First-principles data

formula; symmetry; theory; birefringence; real part of the refractive index; experiment
trigonal KO8S2Sc; P-3, #147; r2SCAN, of the electrons alone, at long wavelengths; 0.026; 1.624; KO8S2Sc (phase not stated): refractive index 1.528 (single crystal, at 589 nm, in the basal plane, crystals regarded as uniaxial positive)
tetragonal thorium nitride bromide; P4/nmm, #129; r2SCAN, of the electrons alone, at long wavelengths; 0.187; 2.389; -